Computed values

We ran HSEsol on Cu3PSe4 (I-42m) and found that its E_f is -0.3 eV atom⁻¹.
When Rh3GaAs (P4/nmm) is calculated with r2SCAN, the E_f is -0.6 eV atom⁻¹.
We ran r2SCAN on InVO4 (P-1) (without spin polarization) and found that its E_f is -2.2 eV atom⁻¹.
We ran r2SCAN on TiVC2 (R-3m) and found that its E_f is -0.8 eV atom⁻¹.
We ran r2SCAN on Zr11N12 (R-3m) and found that its E_f is -1.9 eV atom⁻¹.
When ScNiAs (P6_3/mmc) is calculated with r2SCAN, the E_f is -1.1 eV atom⁻¹.
When InTaF6 (R-3m) is calculated with r2SCAN, the E_f is -3.1 eV atom⁻¹.
We ran r²SCANh on Ca24Sn4O31S (P4mm) and found that its E_f is -2.9 eV atom⁻¹.
When ZrTiSn4 (F222) is calculated with r²SCAN+rVV10, the E_f is -0.4 eV atom⁻¹.
When HgCdAs4 (F222) is calculated with r²SCAN+rVV10, the E_f is 0.0 eV atom⁻¹.
We ran r²SCAN+rVV10 on CsPa3O8 (Cmcm) and found that its E_f is -3.5 eV atom⁻¹.
We ran HSEsol on Tl2Mg12Zn12Te13Se13 (P1) and found that its E_f is -0.9 eV atom⁻¹.
When Li2NiO2 (P-3m1) is calculated with r²SCAN+U, the E_f is -1.7 eV atom⁻¹.
When MgZnTa2Nb2O12 (Cm) is calculated with r2SCAN, the E_f is -2.9 eV atom⁻¹.
We ran vdW-DF3-opt2 on Si39P2Se40S39 (P1) and found that its E_f is -0.5 eV atom⁻¹.
When Co5Au2Ga2 (I4/mmm) is calculated with r2SCAN, the E_f is 0.0 eV atom⁻¹.
When Mo3O8 (P2_1) is calculated with r²SCAN+U, the E_f is -1.9 eV atom⁻¹.
We ran r2SCAN on HfZr3O (Pm-3m) and found that its E_f is -1.2 eV atom⁻¹.
When MgTi3C2N2 (R-3m) is calculated with r2SCAN, the E_f is -1.3 eV atom⁻¹.
When TlCl3 (Pnnm) is calculated with r²SCAN+rVV10, the E_f is -0.9 eV atom⁻¹. In experiments on TlCl3 (monoclinic, C2/m), the formation enthalpy is -315.1 kJ/mol, or -0.8164 eV/atom (298 K).
We ran r2SCAN on MgZn2As2 (P-3m1) and found that its E_f is -0.4 eV atom⁻¹.
When Fe2AlV3O12 (Cmcm) is calculated with r²SCAN+U, the E_f is -2.3 eV atom⁻¹.
We ran r²SCAN+rVV10 on TiSi2(BH4)4F8 (F-43m) and found that its E_f is -1.2 eV atom⁻¹.
When NdMg2Ni (Cmcm) is calculated with r2SCAN, the E_f is -0.2 eV atom⁻¹.